DFT results

CoSi in R-3m, No. 166 was studied in PBEsol, where its volume equals 10 Å³/atom. A substitutional P impurity at the N site (P_N) in LaNiN in P42/mmc, No. 131 (1 of 8 replaced) was studied in HSE12s, where its density of states within about 0.4 eV of the Fermi level equals 0.126 states/eV per atom. FeCoPdNi in P4mm was studied in EAM (force field), where its bulk modulus equals 166 GPa. The (11-20) surface of BeCdHgS3 in P3m1 (7.8 Å film) was studied in PBEsol, where its computed smallest direct gap equals 1.657 eV. Nb10Mo in C2/m was studied in SG4, where its density of states within about 0.4 eV of the Fermi level equals 1.313 states/eV per atom. A neutral Ca vacancy (V_Ca) in Ca2Zn7Ga in P-4m2, No. 115 (supercell size: 30 atoms) was studied in r²SCAN, where its density of states within about 0.4 eV of the Fermi level equals 0.396 states/eV per atom. a (010)-oriented Bi3AsSe3 surface in P21/m, No. 11 (8.4 Å thick film) was studied in r²SCAN+D4 (remark: doubtful: it includes the strain energy of another functional's geometry), where its surface energy equals 0.4 J/m2. Within HSE06, a substitutional Ge impurity at the As site (Ge_As) in B3As2Sb in I-4m2, No. 119 (1 of 10 replaced) (remark: doubtful: it includes the strain energy of another functional's geometry) is found to have a substitution energy of 1.2 eV.